First-principles data

An O atom (bonded to 2 In and 1 Zn; 3.91 Å from the defect) at interstitial H (charge -1; as a hydroxyl; nearest metals Zn at 2.4 Å, Zn at 2.5 Å, In at 2.7 Å, In at 2.8 Å and Ga at 3.2 Å) in amorphous InGaZnO4 (cooled at 270 K/ps) was studied in HSE06 on r2SCAN geometries (remark: such values missed their lab check; a learned potential made the glass; metals trap two of the electrons, and in HSE06 such forms are almost never as stable as charge +1), where its ¹⁷O quadrupole coupling constant (C_Q) equals 4.08 MHz.
Ta (Im-3m, cubic) (constant hydrostatic P = 8 GPa, tension ∥ [111], other σ_ij relaxed, σ and ε referenced to the state under P alone) was studied in DFT (PBEsol) (remark: past the first instability in r2SCAN), where its true stress at 22.5% elongation equals 28.4 GPa, its true stress at 25% elongation equals 30.5 GPa, its true stress at 27.5% elongation equals 32.4 GPa, its true stress at 30% elongation equals 33.8 GPa, its true stress at 32.5% elongation equals 34.5 GPa and its true stress at 35% elongation equals 34.8 GPa.
*SiH4 → *SiH3 + *H on Mo(110) predosed with bromine to 3.6 atoms nm⁻² (slab area 1.12 × 10⁻¹⁴ cm² per cell) was studied in optB88-vdW//rev-vdW-DF2 (remark: the same calculation in rev-vdW-DF2 missed its lab check on clean surfaces' barriers), where its transition-state energy relative to the gas-phase reactant equals -1.94 eV.
Within RPBE-D3//r2SCAN+rVV10, (1,5-cyclooctadiene)(ethylcyclopentadienyl)iridium adsorbed on α-cristobalite SiO2(101) with 4.9 single silanols per nm² (undissociated, 0.61 molecules/nm²) (remark: the same calculation in r2SCAN+rVV10 missed its lab check) is found to have an adsorption energy, negative when adsorption is favourable of -0.95 eV.